First-principles data

Q: What does HSE06 hybrid DFT give for the (100) surface plane of Cu8GaAl2 [No. 2] (film thickness 10.6 Å)?
A: The calculated energy band gap is 0.00 eV.

Q: What does HSE06 hybrid DFT give for a (110)-oriented film of CeC2 (≈10 Å thick, Ce → La substitution at the outermost Ce sites)?
A: The calculated energy band gap is 0.00 eV.

Q: What does HSE06 hybrid DFT give for a (11-20) film of Zr3C (about 8 Å thick, with Hf for the outermost Zr)?
A: The calculated energy band gap is 0.00 eV.

Q: What does sX-LDA give for the (001) surface plane of Sr2SiF8 [No. 12] (film thickness 8.7 Å)?
A: The calculated energy band gap is 7.69 eV.

Q: What does PBEsol+DMFT give for TaNbW2 [P4mm]?
A: The calculated energy band gap is 0.00 eV.

Task: estimate the HSE06 hybrid DFT result for WMo2Al [No. 131].
Answer: calculated energy band gap 0.00 eV

Q: What does DSH give for InGaAl6P4As4 [Imm2]?
A: The calculated energy band gap is 1.91 eV.

Task: estimate the HSE06 hybrid DFT result for the (010) surface plane of TaWN2 [No. 36] (film thickness 8.7 Å).
Answer: calculated energy band gap 0.00 eV

Task: estimate the DFT (PBEsol) result for the (001) surface of FeCo2Al8 [Immm] (10.6 Å film) (remark: not the ground state).
Answer: calculated energy band gap 0.00 eV

Q: What does HSE06 hybrid DFT give for the (110) surface plane of ZrCoNiZn [No. 216] (film thickness 4.2 Å)?
A: The calculated energy band gap is 0.00 eV.

Q: What does HSE06 hybrid DFT give for VWIr2 [No. 74]?
A: The calculated energy band gap is 0.00 eV.

Task: estimate the HISS result for the (100) surface of Mg2Au2Ag [P4/mbm] (11.2 Å film).
Answer: calculated energy band gap 0.00 eV

Q: What does r2SCAN+rVV10 give for the (10-10) surface of Zr3Ni4Si2 [P-62m] (16.3 Å film)?
A: The calculated energy band gap is 0.00 eV.

Q: What does HSE06 hybrid DFT give for Sr4MgLa [No. 38]?
A: The calculated energy band gap is 0.00 eV.

Task: estimate the HSE06 hybrid DFT result for the (111) surface plane of Sc6In2O [No. 225] (film thickness 10.3 Å).
Answer: calculated energy band gap 0.00 eV

Q: What does HSE06 hybrid DFT give for Pd6Cu3AgSb2 [No. 8]?
A: The calculated energy band gap is 0.00 eV.

Task: estimate the HISS result for the (100) surface plane of ScGa [No. 63] (film thickness 11.9 Å).
Answer: calculated energy band gap 0.00 eV

Q: What does AM05 give for the (311) surface plane of Rh3Ga [No. 221] (film thickness 11.4 Å)?
A: The calculated energy band gap is 0.00 eV.

Q: What does DFT (PBEsol) give for the (10-11) surface plane of Rh2ZnSn4 [No. 166] (film thickness 11.1 Å)?
A: The calculated energy band gap is 0.00 eV.

Task: estimate the r2SCAN meta-GGA result for the (100) surface of PdNiGeSi [Pmn21] (5.0 Å film).
Answer: calculated energy band gap 0.00 eV

Task: estimate the HSE12s result for the (10-10) surface of PdNiGe [P-62m] (16.1 Å film).
Answer: calculated energy band gap 0.00 eV

Q: What does HSE06 hybrid DFT give for a (001)-oriented film of Pb3S2Br2 (thickness: approx. 8 Å, indexing: ordered cell, substitution: I for outermost Br)?
A: The calculated energy band gap is 2.34 eV.

Task: estimate the DFT-LDA result for a (100)-oriented film of FeNi4 (slab thickness ca. 7 Å, Miller indices {211} referred to the underlying cubic lattice).
Answer: calculated energy band gap 0.00 eV

Task: estimate the SCAN+rVV10 result for the (001) surface plane of TiTaB3 [No. 63] (film thickness 10.7 Å).
Answer: calculated energy band gap 0.00 eV